Calculated properties

matlockite-type PbFBr by PBE -> calculated electronic band gap 2.06 eV
tetragonal LaOF [P4/nmm] by HSE06@PBE -> calculated electronic band gap 6.75 eV
CsFe₂SiAs [I4mm], spins alternating (100) planes by optB88-vdW -> calculated electronic band gap 0.00 eV
marcasite-type OsP₂ by PBEsol -> calculated electronic band gap 0.79 eV; vs observed: optical gap = 1.2 eV (ceramic, 298 K, diffuse reflectance)